DFT results

According to r2SCAN+rVV10, P63/mmc BN(0001) on P63/mmc WSe2(0001) has an ideal work of separation of 0.354 J m⁻², a closest atomic contact across the interface of 3.47 Å and an interface dipole potential of -0.211 eV.
According to r2SCAN+rVV10, the P3̄m1 Ba₃MgNb₂O₉ (011̄1)/Pm3̄m BaSnO₃ (100) interface has an ideal work of separation of 2.96 J m⁻², a closest atomic contact across the interface of 2.01 Å and an interface dipole potential of -2.13 eV.
According to r2SCAN+rVV10, the I4₁/amd Sn (100)/P4/mmm MnPd (101) interface has an ideal work of separation of 2.03 J m⁻², a closest atomic contact across the interface of 2.65 Å and a contact potential of -0.753 eV.
At the r2SCAN+rVV10 level, F-43m BN(110) on P21 HfZrO4(10-2) [ferroelectric hafnia (210)], fit 2 shows an ideal work of separation of 1.17 J m⁻², a closest atomic contact across the interface of 1.47 Å and an interface dipole potential of 1.37 eV.
At the r2SCAN+rVV10 level, the P6̄m2 ZrTe (101̄0)/Pbam PbZrO₃ (001) interface (remark: this method failed a lab check: work of separation) shows an ideal work of separation of 0.371 J m⁻².
At the r2SCAN+rVV10 level, the Im3̄m Na (110)/Pnma Co₂Si (101) interface, coincidence cell 3 shows an ideal work of separation of 1.62 J m⁻², a closest atomic contact across the interface of 2.78 Å and a contact potential of -1.94 eV.
At the r2SCAN+rVV10 level, the Fm3̄m MgSe (100)/Cmc2₁ Rb₂S₃ (110) interface shows an ideal work of separation of 0.309 J m⁻², a closest atomic contact across the interface of 2.57 Å and an interface dipole potential of 1.31 eV.
According to r2SCAN+rVV10, the Im3̄m V (110)/Cmc2₁ Al₄CO₄ (010) interface, coincidence cell 2 (remark: this method failed a lab check: work of separation) has an ideal work of separation of 2.23 J m⁻².
At the r2SCAN+rVV10 level, the F4̄3m TiPtSn (110)/Cc Cu₂GeS₃ (010) interface shows an ideal work of separation of 1.77 J m⁻², a closest atomic contact across the interface of 2.38 Å and an interface dipole potential of -0.460 eV.
According to r2SCAN+rVV10, the I4/m Ti₅Se₄ (100)/Fm3̄m Cu (110) interface, coincidence cell 3 has an ideal work of separation of 1.12 J m⁻², a closest atomic contact across the interface of 2.25 Å and a contact potential of -0.973 eV.
According to r2SCAN+rVV10, the P6₃/mmc Ho (101̄0)/Pnma PdGe (011) interface has an ideal work of separation of 3.76 J m⁻², a closest atomic contact across the interface of 2.86 Å and a contact potential of -1.25 eV.
At the r2SCAN+rVV10 level, the Pnnm Pd₂B (010)/Fm3̄m Cu (100) interface shows an ideal work of separation of 2.63 J m⁻², a closest atomic contact across the interface of 2.17 Å and a contact potential of 0.0726 eV.
At the r2SCAN+rVV10 level, the I4/mmm In (101)/Pnnm FeP₂ (001) interface (remark: this method failed a lab check: work of separation) shows an ideal work of separation of 1.86 J m⁻².
According to r2SCAN+rVV10, the I4₁/a ZrGeO₄ (001)/Fm3̄m BaTe (100) interface has an ideal work of separation of 0.779 J m⁻², a closest atomic contact across the interface of 2.80 Å and an interface dipole potential of 0.831 eV.
At the r2SCAN+rVV10 level, the P6₃/m PrBr₃ (101̄0)/F4̄3m GaAs (110) interface, coincidence cell 3 shows an ideal work of separation of 0.184 J m⁻², a closest atomic contact across the interface of 2.68 Å and an interface dipole potential of -0.0990 eV.
At the r2SCAN+rVV10 level, the Fm3̄m SnTe (110)/I4/mmm Cs₂HgO₂ (001) interface, coincidence cell 2 shows an ideal work of separation of 0.391 J m⁻², a closest atomic contact across the interface of 2.13 Å and an interface dipole potential of 3.26 eV.